- atomic Cl adlayer on Si-terminated hexagonal MoSi2(10-11), slab cell with a surface area of 1.07 nm²: rev-vdW-DF2 (remark: not checked against measurements) E_f per adsorbate at 0.9 nm⁻² (average, referenced to Cl2(g)) -2.19 eV, E_f per adsorbate at 3.7 nm⁻² (average, referenced to Cl2(g)) -2.01 eV
- tellurium-doped 3C-SiC (F-43m) with [Te_Si] = 4.5×10²⁰ cm⁻³ (0.926% of that sublattice), regularly spaced neutral dopants, constrained to the pristine r2SCAN cell, no SO coupling: r2SCAN (remark: not checked against measurements) number of conduction electrons per impurity atom 2
- low-density amorphous structure of InGaZnO4 at 4.75 grams per cubic centimetre, H atom (neighbours In at 2.30 Å (which has 5 O); nearest O at 2.24 and 2.29 Å) with the most spin in its sphere at interstitial H (charge 0; as H on metal; nearest metals In at 2.3 Å, In at 2.5 Å, In at 2.6 Å, Ga at 2.7 Å and In at 2.8 Å): r2SCAN (remark: a learned potential made the glass; the structure isn't a minimum in HSE06; this form is never the stable one in HSE06) s-orbital spin population in the atom's PAW sphere 0.302 electrons
- gallium arsenide (F-43m), CTB on (111), rotation twin, 2% biaxial tensile strain in the plane: LDA on r2SCAN geometries electron potential-energy step across the fault, towards the cation face 0.003 eV
- clean NiAl(110), surface Al atom (bonded to 6 Ni and 4 Al, and to Cl of the adsorbate; level with the adsorbate-free surface's top heavy atom; one of 2 alike) beside reacted SiH3Cl (split into SiH3 (on Ni) and Cl (on Al and Ni)), adsorption density 1.08 nm⁻²: PBEsol ΔSCF on r2SCAN+rVV10 geometries (remark: its lab check passed, but had no case like this; other products may be lower) XPS chemical shift of Al 2p3/2 from the substrate component 0.31 eV
- am-HfO2 with 6.7 F per nm² of surface, ligand transfer F* + Al(CH3)3 → CH3* + AlF(CH3)2, which hands CH3 to a top Hf atom (originally bonded to 5 F and 1 O), 1.19 nm² slab cell: ωB97M-V//r2SCAN+rVV10 (remark: r2SCAN+rVV10 missed its lab check on barriers; a higher saddle may lie on the way; a lower path may exist; one patch of a glass that a learned potential made; the surface is metastable, as it has a lower form) activation energy from the adsorbed state 0.50 eV, E_TS − E_separated reactants -0.71 eV, backward barrier from the adsorbed product state 0.82 eV, highest overall barrier between any state and a later state, with the desorption step counted 1.68 eV
- amorphous Al2O3 surface bearing 7.2 OH groups per nm², reaction WOCl4 → WOCl3* + Cl* (with one of the surface's O pulled off it and onto the W in the product's settled form), in-plane cell area 1.11 nm²: r2SCAN+rVV10 (remark: not checked against measurements; one patch of a glass that a learned potential made; other bonds change too; the slab has a lower form) ΔE_r for forming the adsorbed products from the non-interacting reactants, with the surface annealed -2.26 eV
- the gas-phase dissociative ionization e⁻ + PH2Ph → PHPh + H⁺ + 2 e⁻: B2GP-PLYP-D3(BJ)//ωB97X-D3(BJ) (remark: not checked against measurements) thermochemical threshold at 0 K 16.81 eV
- aluminum and gadolinium co-doped monoclinic ZrO2 (P21/c) on 3.12% and 3.12% of cation sites respectively, with 1.56% of O sites vacant for charge compensation, zero external stress, random alloy modelled by one Zr30AlGdO63 SQS: PBEsol (remark: not checked against measurements) smallest of the three pseudocubic lattice parameters 5.139 Å, median of the three pseudocubic lattice parameters 5.206 Å, pseudocubic long-axis length 5.284 Å
- Si(110) with H termination away from the reaction site, reaction Si2H6(g) → SiH3* + SiH3* (dissociative adsorption) at two top atoms that surface each other across a trough (bare Si and bare Si), in-plane supercell area 1.25 nm²: r2SCAN+rVV10 zero-point vibrational energy (ZPVE) correction to the barrier height, measured from the adsorbed state -0.02 eV, ZPE correction to the apparent activation barrier, measured from the separated reactants -0.02 eV, ΔZPE_ads before reaction 0.01 eV, zero-point energy correction to the reaction energy from the separated reactants to the product 0.08 eV
- Br2 adsorbed on the clean Ir(111) surface, coverage 0.98 per nm², reacted: split into 2 × Br (on Ir), 1 Br-Br bond opened: rev-vdW-DF2 shortest bond length between an Br atom of the adsorbate and an Ir atom of the surface 2.60 Å
- NiAs-type NiBi (P63/mmc), r2SCAN structure: HSE06 + Boltzmann transport with a constant relaxation time (remark: the same calculation in r2SCAN missed its lab check on Hall coefficients for a constant mean free path) ordinary low-field Hall coefficient R_H for B ∥ a at 295 K (negative for electrons) -0.515 ×10⁻¹⁰ m³/C, ordinary Hall coefficient R_0 in the low-field limit (T = 295 K, H ∥ c, negative for electrons) -1.12 ×10⁻¹⁰ m³/C, orientationally averaged weak-field ordinary Hall coefficient at 295 K -0.718 ×10⁻¹⁰ m³/C
- clean TiN(100), inhibitor layer of imidazole (bound by imidazole → C3H3N2* + ½ H2), in-plane cell area 1.78 nm²: r2SCAN+rVV10 (remark: this method missed its lab check on layers' densities and losses) reaction energy per molecule for raising the grafting density from 0 to 0.6 nm⁻² -1.32 eV, reaction energy per molecule for raising the grafting density from 0.6 to 1.1 nm⁻² -1.33 eV, reaction energy per molecule for raising the grafting density from 1.1 to 1.7 nm⁻² -1.35 eV, reaction energy per molecule for raising the grafting density from 1.7 to 2.2 nm⁻² -1.14 eV, reaction energy per molecule for raising the grafting density from 2.2 to 3.4 nm⁻² -0.95 eV, reaction energy per molecule for raising the grafting density from 3.4 to 3.9 nm⁻² -0.93 eV
- gas-phase reaction Zr(NMe2)3(OiPr) → Zr(NMe2)3(OH) + propene: ωB97M-V//PBE0-D3(BJ) (remark: not checked against measurements) single-step barrier height in enthalpy at 298 K 269.8 kJ mol⁻¹, ΔG‡ (298 K, 1 bar), one step 271 kJ mol⁻¹, ΔG‡ (500 K, 1 bar), one step 270 kJ mol⁻¹, ΔG‡ (700 K, 1 bar), one step 270 kJ mol⁻¹
- monoclinic ZrO2 (P21/c), vacancy on O's site, fourfold O site, charge +2, no free-carrier scattering, 1e20 defects/cm³, averaged over directions: HSE06 (partly with r2SCAN force constants) + T-matrix and Boltzmann transport (remark: the same calculation in r2SCAN missed its lab check on dopants that give free carriers; the defect's scattering is probably a little low; the host's anharmonic force constants fit less well than usual; a lower structure may have been missed; this charge state may not be the stable one) relative decrease in lattice thermal conductivity κ_L at room temperature 15 %, additional thermal resistivity at room temperature 16 m K/kW
- amorphous TiO2 surface bearing 4.1 OH groups per nm², reaction MoO2Br2 → MoO2Br* + Br*, 10 Pa gas pressure, 1.46 nm² cell: transition-state theory on rev-vdW-DF2//r2SCAN+rVV10 (remark: this method missed its lab check on sticking probabilities; one patch of a glass that a learned potential made; the saddle may be that of another motion; with estimated vibrations) log10 of the forward rate constant from the adsorbed state (s⁻¹) at 250 °C 11.0